First-principles data

Crystal & Space group & Case & Theory & Result \\
\hline
RuNiAl2 & P4/mmm, tetragonal & biaxially strained by +1% in the (110) plane & RPBE & average DOS within approximately ±0.2 eV of the Fermi level 0.367 states/eV per atom; Fermi-surface average of v_F 5.079 10⁵ m/s; strain energy E_s 2.804 meV atom⁻¹; mean in-plane stress σ_∥ (positive = tensile) 3.405 GPa \\
NbMo2S3Se3 & P3m1, trigonal & biaxially strained by +0.75% in the (0001) plane & PBE+rVV10L & average DOS within approximately ±0.2 eV of the Fermi level 0.292 states/eV per atom \\
Pt6PbSb & P4/mmm, tetragonal & uniaxial strain ε = +1.5% along [110] & r2SCAN & average DOS within approximately ±0.2 eV of the Fermi level 0.464 states/eV per atom; strain energy E_s 1.017 meV atom⁻¹; applied uniaxial stress (σ > 0 for tension) 0.919 GPa \\
TiVO4 & I-4m2, tetragonal & uniaxial strain ε = +1% along [001] & revTPSS & average DOS within approximately ±0.2 eV of the Fermi level 0.538 states/eV per atom; spin polarization P close to the Fermi level 99.06 %; largest local magnetic moment (spin contribution) 1.006 Bohr magnetons \\